Relaxed structures from a DFT study of Hg on Zn's site at the perfect basal screw dislocation in ZnO (P63mc)

They can include metastable forms and reference structures, such as a clean host or a free molecule. Learned potentials proposed many of the starting structures, and made any amorphous part.

The defect in the dipole's cell (HgO288Zn287), relaxed in r2SCAN:
576
Lattice="16.8602 -15.5683 1.6174 16.7856 15.5684 -1.618 0 0 12.941" pbc="T T T"
O 23.574 7.46 -0.671
Zn 10.485 8.087 -0.657
O 12.35 7.469 -0.469
Zn 21.717 8.101 -0.479
O 21.719 10.08 -0.466
Zn 12.363 10.666 -0.482
O 21.711 4.891 -0.383
Zn 12.36 5.494 -0.398
O 17.968 7.483 -0.385
Zn 16.098 8.099 -0.381
O 16.101 10.074 -0.385
Zn 17.968 10.7 -0.379
O 16.105 4.879 -0.304
Zn 17.97 5.509 -0.298
O 17.965 12.675 -0.3
Zn 16.094 13.291 -0.295
O 12.338 2.276 -0.185
Zn 21.688 2.92 -0.216
O 17.961 2.288 -0.134
Zn 16.094 2.908 -0.128
O 16.133 -0.304 0.127
O 21.707 -0.315 0.143
Zn 17.999 0.319 0.116
Zn 12.384 0.316 0.195
Zn 23.543 0.347 0.23
O 3.934 2.287 0.21
Zn 30.109 2.904 0.205
Zn 16.13 -2.276 0.295
O 12.387 -2.906 0.382
Zn 21.74 -2.286 0.374
O 10.539 -0.303 0.413
O 26.308 2.229 0.408
Zn 7.714 2.863 0.46
Zn 23.612 -4.892 0.631
O 23.594 -2.921 0.56
Zn 10.531 -2.268 0.584
O 7.715 4.84 0.586
Zn 26.362 5.489 0.628
O 10.528 -5.497 0.682
O 27.349 -5.501 0.936
Zn 24.512 8.1 0.946
Zn 6.794 -4.854 0.97
O 6.789 -2.875 1.012
Zn 27.362 -2.342 0.988
O 27.437 -0.394 0.983
O 24.531 4.839 1.038
Zn 9.549 5.474 1.004
O 9.545 7.454 0.962
O 20.773 7.486 1.138
Zn 13.294 8.085 1.15
O 13.3 10.058 1.137
O 29.228 -2.933 1.236
Zn 4.926 -2.272 1.226
Zn 24.528 2.858 1.16
O 13.302 4.874 1.22
Zn 20.775 5.512 1.239
O 15.163 7.473 1.236
Zn 18.906 8.105 1.233
O 18.908 10.081 1.237
Zn 15.162 10.695 1.233
Zn 20.776 10.7 1.152
Zn 6.783 0.351 1.291
O 9.487 2.243 1.253
O 18.91 4.886 1.318
Zn 15.168 5.499 1.314
O 15.157 12.67 1.322
Zn 18.903 13.295 1.319
O 4.94 -0.298 1.436
Zn 29.221 0.313 1.4
O 20.764 2.281 1.412
Zn 13.287 2.906 1.434
O 32.965 -0.304 1.497
Zn 1.185 0.322 1.5
O 15.152 2.285 1.489
Zn 18.902 2.913 1.483
O 18.94 -0.302 1.737
Zn 15.192 0.316 1.743
O 15.19 -13.281 1.758
Zn 18.935 -12.653 1.759
O 13.332 -0.308 1.816
Zn 20.806 0.324 1.776
O 29.148 2.268 1.822
Zn 4.878 2.916 1.83
O 18.946 -10.68 1.922
Zn 15.204 -10.066 1.93
O 15.194 -2.899 1.914
Zn 18.939 -2.275 1.911
O 24.428 -0.362 1.859
O 13.34 -10.696 2.03
Zn 20.812 -10.06 2.003
O 15.198 -8.091 2.003
Zn 18.943 -7.465 2.005
O 18.944 -5.489 1.998
Zn 15.199 -4.873 2.004
O 20.806 -2.897 2.002
Zn 13.325 -2.279 1.998
Zn 9.55 0.331 2.02
Zn 27.307 2.935 2.018
O 20.809 -8.087 2.1
Zn 13.331 -7.469 2.091
O 13.333 -5.496 2.102
Zn 20.813 -4.874 2.078
O 6.71 2.252 2.051
O 9.574 -2.891 2.204
Zn 24.541 -2.307 2.177
O 27.334 4.893 2.237
Zn 6.762 5.475 2.207
O 9.578 -8.103 2.279
Zn 24.554 -7.478 2.29
O 24.559 -5.495 2.261
Zn 9.588 -4.867 2.298
O 7.732 -5.49 2.586
Zn 26.412 -4.862 2.558
O 26.402 -2.871 2.644
Zn 7.743 -2.25 2.637
O 10.505 4.854 2.621
Zn 23.584 5.488 2.65
O 23.574 7.467 2.561
Zn 10.486 8.088 2.577
O 3.985 -2.892 2.84
Hg 26.38 0.336 2.837
O 23.559 2.247 2.822
Zn 12.359 5.494 2.837
O 12.349 7.469 2.767
O 17.968 7.482 2.849
Zn 21.718 8.104 2.756
O 16.102 10.075 2.848
O 21.719 10.082 2.768
Zn 12.359 10.679 2.755
Zn 30.147 -2.281 2.856
O 7.793 -0.276 2.867
Zn 10.483 2.893 2.871
O 16.106 4.88 2.931
O 21.718 4.882 2.852
Zn 17.971 5.508 2.935
Zn 16.099 8.1 2.853
Zn 17.969 10.7 2.856
O 17.965 12.675 2.934
Zn 16.094 13.293 2.942
O 30.143 -0.305 3.039
O 12.338 2.276 3.049
Zn 21.715 2.91 3.023
O 2.129 -0.3 3.113
Zn 3.992 0.335 3.06
Zn 32.015 0.316 3.11
O 17.962 2.288 3.099
Zn 16.095 2.908 3.106
O 17.996 -13.28 3.374
Zn 16.131 -12.658 3.375
O 16.135 -0.303 3.362
O 21.738 -0.301 3.411
Zn 12.383 0.315 3.429
Zn 18.001 0.321 3.352
O 3.933 2.286 3.444
Zn 30.104 2.912 3.435
O 16.141 -10.686 3.548
Zn 18.007 -10.059 3.539
O 18 -2.894 3.531
Zn 16.131 -2.275 3.529
Zn 23.588 0.336 3.518
O 21.753 -10.681 3.62
Zn 12.405 -10.056 3.645
O 18.004 -8.085 3.623
Zn 16.135 -7.467 3.62
O 16.138 -5.492 3.623
Zn 18.006 -4.869 3.614
O 12.386 -2.908 3.617
Zn 21.746 -2.275 3.618
O 10.539 -0.305 3.648
O 12.391 -8.084 3.71
Zn 21.756 -7.473 3.714
O 21.756 -5.495 3.697
Zn 12.389 -4.882 3.719
O 26.337 2.475 3.725
Zn 7.713 2.863 3.694
O 23.61 -2.887 3.831
Zn 10.53 -2.269 3.818
O 7.714 4.84 3.82
O 23.613 -8.113 3.907
Zn 10.52 -7.483 3.904
O 10.527 -5.502 3.918
Zn 23.616 -4.867 3.882
Zn 26.375 5.459 3.876
O 27.352 -5.5 4.17
Zn 6.796 -4.857 4.206
O 6.789 -2.877 4.247
Zn 9.549 5.473 4.238
O 9.545 7.452 4.195
Zn 24.518 8.089 4.183
Zn 27.366 -2.285 4.293
O 24.519 4.886 4.284
Zn 24.52 2.908 4.429
O 20.774 7.486 4.371
Zn 13.293 8.089 4.385
O 13.299 10.063 4.372
Zn 20.776 10.701 4.386
O 29.223 -2.918 4.475
Zn 4.926 -2.273 4.46
Zn 6.782 0.35 4.525
O 9.487 2.243 4.487
O 13.302 4.873 4.454
Zn 15.167 5.501 4.548
Zn 20.778 5.511 4.468
O 15.162 7.475 4.47
Zn 18.906 8.104 4.467
O 18.909 10.08 4.472
Zn 15.163 10.692 4.469
O 20.761 2.291 4.644
O 18.911 4.89 4.552
O 15.164 12.665 4.559
Zn 18.903 13.296 4.554
O 4.939 -0.298 4.669
O 27.466 -0.34 4.664
O 32.963 -0.302 4.725
Zn 1.185 0.322 4.731
Zn 29.283 0.335 4.707
O 15.152 2.285 4.722
Zn 13.286 2.905 4.667
Zn 18.899 2.917 4.715
O 15.184 -13.283 4.99
Zn 18.935 -12.652 4.991
O 13.331 -0.31 5.05
O 18.941 -0.3 4.974
Zn 15.191 0.316 4.977
Zn 20.801 0.338 5.019
O 15.193 -2.898 5.148
Zn 18.938 -2.273 5.147
O 29.193 2.291 5.078
Zn 4.877 2.915 5.064
O 18.946 -10.679 5.156
Zn 15.204 -10.063 5.165
Zn 20.812 -10.057 5.237
O 15.199 -8.089 5.239
Zn 18.943 -7.465 5.239
O 18.945 -5.489 5.232
Zn 15.199 -4.872 5.239
O 20.805 -2.895 5.238
Zn 13.324 -2.281 5.232
O 24.625 -0.269 5.193
O 13.338 -10.688 5.264
O 20.81 -8.084 5.334
Zn 13.332 -7.466 5.328
O 13.334 -5.493 5.339
Zn 20.814 -4.872 5.314
Zn 9.549 0.33 5.255
O 6.709 2.251 5.285
Zn 27.356 2.937 5.337
O 9.573 -2.892 5.439
Zn 24.569 -2.246 5.436
Zn 6.761 5.472 5.442
O 9.583 -8.117 5.519
Zn 24.551 -7.484 5.525
O 24.555 -5.505 5.497
Zn 9.587 -4.87 5.533
O 27.34 4.901 5.514
O 7.733 -5.497 5.822
Zn 26.407 -4.88 5.796
O 23.573 7.477 5.804
Zn 10.486 8.081 5.813
O 26.388 -2.907 5.889
Zn 7.744 -2.25 5.871
O 10.505 4.852 5.855
Zn 23.577 5.501 5.901
O 12.351 7.466 6.002
Zn 21.713 8.106 5.991
O 21.718 10.084 6.003
Zn 12.354 10.683 5.99
O 3.985 -2.89 6.075
Zn 30.155 -2.28 6.099
O 7.792 -0.277 6.101
O 23.53 2.266 6.055
Zn 10.483 2.892 6.105
O 21.712 4.896 6.093
Zn 12.36 5.492 6.072
O 17.968 7.483 6.084
Zn 16.098 8.099 6.088
O 16.103 10.074 6.085
Zn 17.97 10.698 6.091
Zn 26.361 0.347 6.153
O 16.104 4.881 6.166
Zn 17.97 5.509 6.169
O 17.968 12.673 6.17
Zn 16.098 13.29 6.179
O 2.129 -0.299 6.346
O 30.201 -0.314 6.318
Zn 3.992 0.334 6.294
O 12.337 2.275 6.283
O 17.959 2.29 6.332
Zn 16.092 2.91 6.34
Zn 21.695 2.925 6.263
Zn 32.052 0.32 6.362
O 17.997 -13.279 6.607
Zn 16.131 -12.657 6.605
O 16.133 -0.303 6.597
O 21.755 -0.299 6.638
Zn 17.997 0.323 6.586
Zn 12.382 0.314 6.662
O 3.933 2.285 6.678
Zn 30.137 2.915 6.696
O 16.142 -10.685 6.782
Zn 18.008 -10.059 6.773
Zn 18.006 -4.869 6.848
O 17.998 -2.894 6.765
Zn 16.129 -2.276 6.765
Zn 23.593 0.357 6.761
O 21.752 -10.682 6.853
Zn 12.412 -10.057 6.888
O 12.394 -8.084 6.947
O 18.005 -8.085 6.858
Zn 16.136 -7.466 6.856
Zn 21.757 -7.471 6.949
O 16.138 -5.491 6.858
O 21.757 -5.492 6.932
O 12.386 -2.908 6.852
Zn 21.746 -2.274 6.851
O 10.537 -0.305 6.882
O 26.315 2.25 6.907
Zn 7.714 2.86 6.928
Zn 12.39 -4.882 6.955
O 23.612 -8.117 7.143
Zn 10.523 -7.482 7.135
Zn 23.618 -4.857 7.112
O 23.609 -2.878 7.058
Zn 10.53 -2.27 7.053
O 7.713 4.836 7.054
Zn 26.369 5.497 7.122
O 10.528 -5.501 7.153
O 27.354 -5.511 7.406
Zn 6.795 -4.857 7.438
O 9.543 7.447 7.43
Zn 24.512 8.105 7.423
O 6.79 -2.877 7.481
Zn 27.357 -2.271 7.502
O 24.533 4.857 7.516
Zn 9.548 5.468 7.473
Zn 24.533 2.88 7.646
O 20.771 7.491 7.608
Zn 13.293 8.09 7.618
O 13.298 10.064 7.604
Zn 20.777 10.7 7.623
O 29.212 -2.914 7.709
Zn 4.927 -2.273 7.695
O 27.38 -0.314 7.723
O 9.488 2.242 7.722
O 13.302 4.871 7.688
Zn 20.77 5.518 7.708
O 15.161 7.475 7.706
Zn 18.903 8.106 7.703
O 18.909 10.081 7.708
Zn 15.162 10.691 7.703
Zn 6.784 0.35 7.76
O 18.906 4.891 7.788
Zn 15.166 5.501 7.783
O 15.159 12.665 7.793
Zn 18.906 13.294 7.79
O 4.94 -0.298 7.904
Zn 29.219 0.313 7.919
O 20.75 2.288 7.878
Zn 13.285 2.904 7.902
O 32.982 -0.307 7.977
Zn 1.197 0.323 7.973
O 15.15 2.285 7.957
Zn 18.891 2.918 7.951
O 15.21 -13.281 8.234
Zn 18.934 -12.652 8.225
O 18.94 -0.301 8.204
Zn 15.188 0.316 8.21
Zn 20.801 0.335 8.244
O 13.328 -0.309 8.284
O 29.168 2.278 8.302
Zn 4.878 2.913 8.298
O 18.946 -10.68 8.391
Zn 15.212 -10.062 8.403
O 15.192 -2.9 8.383
Zn 18.935 -2.274 8.381
O 24.616 -0.273 8.414
O 13.348 -10.686 8.508
Zn 20.812 -10.058 8.471
O 15.2 -8.088 8.475
Zn 18.943 -7.465 8.474
O 18.944 -5.49 8.467
Zn 15.198 -4.874 8.474
Zn 20.813 -4.873 8.548
O 20.802 -2.896 8.468
Zn 13.323 -2.279 8.467
Zn 9.55 0.329 8.49
O 6.71 2.251 8.521
Zn 27.317 2.899 8.518
O 20.81 -8.085 8.567
Zn 13.332 -7.47 8.568
O 13.333 -5.496 8.576
O 24.555 -5.504 8.727
O 9.574 -2.89 8.675
Zn 24.566 -2.25 8.667
O 27.329 4.861 8.731
Zn 6.761 5.468 8.675
O 9.58 -8.095 8.759
Zn 24.551 -7.483 8.758
Zn 9.589 -4.867 8.767
Zn 26.408 -4.877 9.023
O 23.573 7.466 9.037
Zn 10.487 8.076 9.044
O 7.732 -5.486 9.059
O 26.389 -2.903 9.107
Zn 7.743 -2.251 9.106
O 10.505 4.852 9.091
Zn 23.579 5.488 9.128
O 12.352 7.463 9.235
Zn 21.716 8.105 9.227
O 21.719 10.082 9.24
Zn 12.354 10.68 9.223
O 3.987 -2.891 9.311
Zn 30.15 -2.281 9.33
O 7.793 -0.277 9.337
Zn 26.361 0.334 9.305
O 23.526 2.259 9.275
Zn 10.483 2.891 9.341
O 21.711 4.893 9.325
Zn 12.361 5.49 9.307
O 17.967 7.484 9.32
Zn 16.097 8.099 9.324
O 16.102 10.073 9.319
Zn 17.969 10.699 9.326
O 16.102 4.881 9.401
Zn 17.967 5.51 9.406
O 17.968 12.673 9.405
Zn 16.098 13.291 9.411
O 30.172 -0.313 9.526
Zn 3.999 0.335 9.531
O 12.338 2.276 9.52
Zn 21.692 2.922 9.493
O 2.138 -0.302 9.586
Zn 32.028 0.315 9.589
O 17.954 2.289 9.568
Zn 16.088 2.91 9.576
O 18.006 -13.28 9.847
O 16.127 -0.305 9.83
Zn 17.991 0.322 9.815
Zn 16.143 -12.656 9.853
O 21.748 -0.302 9.866
Zn 12.383 0.315 9.899
O 3.937 2.286 9.916
Zn 30.115 2.903 9.92
O 16.145 -10.684 10.022
Zn 18.011 -10.059 10.01
O 17.995 -2.897 9.998
Zn 16.127 -2.277 9.999
Zn 23.588 0.351 9.98
O 21.751 -10.684 10.088
Zn 12.399 -10.07 10.123
O 18.006 -8.085 10.093
Zn 16.137 -7.467 10.093
O 16.136 -5.492 10.094
Zn 18.005 -4.871 10.083
O 12.387 -2.906 10.089
Zn 21.742 -2.278 10.084
O 10.538 -0.304 10.119
O 26.305 2.239 10.119
O 12.388 -8.095 10.184
Zn 21.756 -7.474 10.183
O 21.755 -5.497 10.165
Zn 12.392 -4.879 10.191
Zn 7.714 2.863 10.165
Zn 23.616 -4.863 10.343
O 23.604 -2.884 10.284
Zn 10.53 -2.268 10.289
O 7.714 4.84 10.291
Zn 26.369 5.481 10.344
O 23.611 -8.122 10.374
Zn 10.525 -7.472 10.376
O 10.528 -5.495 10.39
O 27.355 -5.516 10.633
Zn 6.794 -4.853 10.678
O 6.79 -2.875 10.719
Zn 27.352 -2.28 10.724
O 24.532 4.849 10.746
Zn 9.55 5.47 10.71
O 9.547 7.449 10.667
Zn 24.514 8.096 10.655
O 20.771 7.489 10.843
O 13.299 10.058 10.835
O 29.21 -2.916 10.944
Zn 4.926 -2.272 10.932
O 27.371 -0.319 10.871
Zn 24.528 2.872 10.867
O 13.302 4.873 10.926
Zn 20.77 5.516 10.941
O 15.163 7.474 10.942
Zn 13.293 8.085 10.852
Zn 18.904 8.105 10.939
O 18.908 10.081 10.944
Zn 15.162 10.69 10.937
Zn 20.776 10.7 10.859
Zn 6.785 0.351 10.996
O 9.488 2.244 10.958
O 18.906 4.89 11.023
Zn 15.167 5.5 11.021
O 15.164 12.663 11.026
Zn 18.903 13.295 11.025
O 4.942 -0.298 11.143
Zn 29.205 0.303 11.142
O 20.747 2.288 11.11
Zn 13.286 2.905 11.14
O 32.978 -0.306 11.199
Zn 1.195 0.322 11.203
O 15.152 2.285 11.195
Zn 18.888 2.918 11.185
O 18.925 -0.305 11.434
Zn 15.191 0.316 11.448
O 15.195 -13.283 11.466
Zn 18.939 -12.652 11.466
O 13.331 -0.308 11.521
Zn 20.782 0.333 11.464
O 29.157 2.268 11.534
Zn 4.88 2.916 11.536
O 18.947 -10.68 11.628
Zn 15.204 -10.066 11.637
O 15.193 -2.9 11.62
Zn 18.933 -2.277 11.615
O 24.602 -0.283 11.627
O 13.34 -10.696 11.741
Zn 20.814 -10.06 11.706
O 15.198 -8.091 11.71
Zn 18.943 -7.467 11.71
O 18.941 -5.492 11.702
Zn 15.198 -4.874 11.71
O 20.797 -2.904 11.699
Zn 13.325 -2.278 11.704
Zn 9.551 0.332 11.726
Zn 27.307 2.894 11.733
O 20.81 -8.087 11.801
Zn 13.33 -7.474 11.801
O 13.333 -5.499 11.81
Zn 20.811 -4.879 11.782
O 6.711 2.252 11.757
O 9.574 -2.888 11.911
Zn 24.557 -2.26 11.897
Zn 6.762 5.473 11.914
O 9.581 -8.109 11.99
Zn 24.551 -7.498 11.99
O 24.55 -5.521 11.955
Zn 9.586 -4.864 12.004
O 27.325 4.854 11.958
Zn 26.402 -4.898 12.249
O 7.733 -5.493 12.294
O 26.377 -2.927 12.319
Zn 7.744 -2.247 12.343
O 10.505 4.854 12.328
Zn 23.58 5.481 12.36
O 3.985 -2.892 12.547
Zn 26.347 0.334 12.461
O 23.523 2.259 12.503
Zn 30.154 -2.284 12.561
O 7.794 -0.275 12.573
Zn 10.483 2.893 12.577
O 30.189 -0.315 12.735
O 2.131 -0.3 12.822
Zn 3.993 0.336 12.767
Zn 32.038 0.319 12.814
O 18 -13.279 13.081
Zn 16.135 -12.657 13.082
Zn 18.009 -10.059 13.245
O 17.999 -2.896 13.237
O 16.143 -10.686 13.254
O 21.753 -10.68 13.325
O 18.005 -8.085 13.329
Zn 16.136 -7.468 13.327
O 16.137 -5.493 13.329
Zn 18.006 -4.871 13.319
Zn 12.395 -10.072 13.356
O 12.387 -8.098 13.418
Zn 21.753 -7.481 13.42
O 21.747 -5.505 13.402
Zn 12.391 -4.878 13.425
O 23.613 -8.115 13.617
Zn 10.524 -7.474 13.607
